Crystal	Space group	Case	Functional	Remark	1D effective phonon energy ħΩ, charge +1, +1/0 CCD [meV]	Energy released on relaxing charge state 0 from the equilibrium geometry of charge state +1 to its own [eV]	Huang-Rhys parameter for charge state 0, from the relaxed geometry of charge state +1	1D effective phonon energy ħΩ, charge 0, +1/0 CCD [meV]	FWHM at 0 K of the luminescence from electron capture by a centre of charge +1 [eV]
polar orthorhombic hafnium oxide	#29	substitutional Lu on the Hf site, net spin 2 μB at charge +1 and 1 μB at charge 0	DD-r2SCAN	the same atoms are lower as another defect; such values missed their lab check	25	1.33	41	28	0.54